DFT results

RPBE//r²SCAN+rVV10 run on otherwise H-covered 4H-SiC(11-20), reaction SiF4(g) → SiF3* + F* (dissociative adsorption; SiF3 goes to the C atom and F to the Si atom) at two bonded surface atoms (bare Si and bare C), 1.07 nm² cell (remark: r2SCAN+rVV10 missed its lab check on barriers) finished: activation barrier (from the adsorbed state) = 0.42 eV, transition-state energy (relative to the separated reactants) = 0.57 eV, reverse barrier = 2.13 eV, overall barrier (largest rise from any state to a later one) = 0.57 eV
PBEsol ΔSCF on r²SCAN+rVV10 geometries run on SiO₂(101) (α-cristobalite, single SiOH: 4.9 nm⁻²), Si atom (in C6H14NSi; bonded to N and 2 C, and to O of the surface) of the adsorbed product of the step O-H* + SiMe3(NC4H8) → O-SiMe2(NC4H8)* + CH4, coverage 0.61 per nm² (remark: its lab check passed, but had no case like this; the product may have lower forms) finished: core-level Si 2p3/2 binding energy (from the vacuum level of the adsorbate-free surface, calibrated to one measured line) = 106.90 eV, core-level Si 2p3/2 binding-energy shift (relative to the substrate's own line) = -1.50 eV
r²SCAN-D4//ωB97X-D3(BJ) run on the gas-phase dissociative electron attachment e⁻ + AlCl(NCO) → Al(NCO) + Cl⁻ (remark: not checked against measurements) finished: thermochemical threshold energy at 0 K = -0.18 eV
HSE06 on r²SCAN geometries run on amorphous In-Ga-Zn oxide (In:Ga:Zn = 1:3:2), Zn atom (bonded to 5 O at 1.94 to 2.41 Å), defect-free, quenched sample 2 (remark: such values missed their lab check; a learned potential made the glass) finished: quadrupole coupling C_Q of ⁶⁷Zn = 27.0 MHz